First-principles data

tetragonal AgHg2AlS4 [I-42m] | PBEsol | conduction-band effective mass 0.09 m₀
orthorhombic Cs2AlH3F2 [Amm2] | PBEsol | conduction-band effective mass 0.73 m₀
Pt4Ag2Se5S [Cm] | r2SCAN (remark: doubtful: the gap is so narrow that the bands may be inverted) | conduction-band effective mass 0.17 m₀
SrV2O6 [C2/m] | MS2 (remark: doubtful) | conduction-band effective mass 1.72 m₀
monoclinic SbSeO [C2], atomically thin sheet, 4 layers | PBEsol | conduction-band effective mass 0.46 m₀
triclinic La4Al3GaO12 [P-1] | r2SCAN | conduction-band effective mass 0.80 m₀
triclinic Ca2MoN3 [P-1] | MVS | conduction-band effective mass 0.94 m₀
trigonal BaPtTeO6 [P312] | r2SCAN | conduction-band effective mass 1.45 m₀
Janus SnSSe [P3m1], sheet, 1 layer | rev-vdW-DF2 | conduction-band effective mass 0.35 m₀
Ra2GeO4 [I4/mmm] | HISS | conduction-band effective mass 0.33 m₀
monoclinic AlInGa4Te3S3 [Cm] | LDA | conduction-band effective mass 0.33 m₀
SrMg2P2O8 [P-3] | PBEsol | conduction-band effective mass 0.50 m₀
rhombohedral CaAlGaB2O7 [R3c] | PBEsol | conduction-band effective mass 0.57 m₀
orthorhombic SnO [Pca21] | r2SCAN+SOC | conduction-band effective mass 0.49 m₀
Be4SO3 [Imma] | PBEsol | conduction-band effective mass 0.54 m₀
lonsdaleite (C) [P63/mmc] | GFN1-xTB (tight binding) | conduction-band effective mass 0.51 m₀; vs lab value: C (diamond, Fd-3m): electron mass 0.386 m_e (single crystal, conductivity, time-resolved cyclotron resonance)